compound  symmetry  system  method  remark  result
Co$_3$CuS$_8$  R$\bar{3}$  substitutional Se on the S site (Se$_{\mathrm{S}}$) (next to 3 Co and 1 S), on 1 of 16 sublattice sites  DFT (PBEsol)  -  density of states within about 0.4 eV of the Fermi level 0.551 states/eV per atom
Ta$_2$Nb$_5$Rh  I4/mmm  neutral Rh-on-Nb antisite defect (Rh$_{\mathrm{Nb}}$) (next to 2 Nb, 2 Rh and 4 Ta), 32-atom supercell  r²SCAN+SOC  -  density of states within about 0.4 eV of the Fermi level 0.798 states/eV per atom
CaPdGa$_2$Ge(1 0 0) surface  I4mm  8.2 Å thick film  DFT (PBEsol)  -  work function 3.96 eV
MgCuP  P63mc  (11-20) surface, 5.9 Å film  DFT-LDA  doubtful: the cells may differ in a second way, such as a distortion that only some of them made, so their differences needn't come from the stated change  computed band gap 1.12 eV